compound	symmetry	case	method	remark	result
RbCeS2	R-3m	+6.75% shear deformation between [11-20] and [0001]	DFT-HSE06	-	net magnetic moment μ 0.25 μB per atom
BaSrAgSb	F-43m	-	r2SCAN+rVV10	-	ΔEf -0.82 eV per atom
NiAg8	I4/mmm	+2.25% shear strain between [001] and [100]	WC	-	calculated E_gap 0.00 eV
CoPt2Cu3	Pmmm	-	HSE12s	-	net magnetic moment μ 0.46 μB per atom
RbBrCl2	R-3m	+2% (0001) biaxial strain, out-of-plane dimension fixed	GW (G0W0 from PBE)	-	calculated E_gap 5.10 eV
CsInMo2O8	P-3m1	under uniaxial strain of -2.4% in the [11-20] direction	MS1	-	calculated E_gap 4.52 eV
NiHgF6	R-3	-	DFT-PBEsol	doubtful	orientationally averaged electronic relative permittivity εr,∞ 5.696; n∞ (orientational average) 2.387
ReCu2Zn	P4/mmm	-	DFT-HSE06	-	calculated E_gap 0.00 eV